PBEsol on HSE06 geometries predicts that Cr replacing Al in wurtzite AlN (space group P63mc, no. 186) (charge 0, spin 3/2, about Cs symmetry, nucleus: Al with 4 N at 1.89 to 1.90 Å, 3.13 Å from the atom with the most spin) has a quadrupole coupling eQVzz/h of ²⁷Al of 2.01 MHz and a net spin on the atom (in its Voronoi cell) of 0.009 electrons.
PBEsol on HSE06 geometries gives Ca on Al's site next to Ge on Al's site in alpha-Al2O3 (space group R-3c) (charge +1, spin 1/2, about C1 symmetry, nucleus: Al with 6 O at 1.80 to 2.18 Å, 2.18 Å from the atom with the most spin) a quadrupole coupling eQVzz/h of ²⁷Al of -6.90 MHz and a net spin on the atom (in its Voronoi cell) of -0.002 electrons.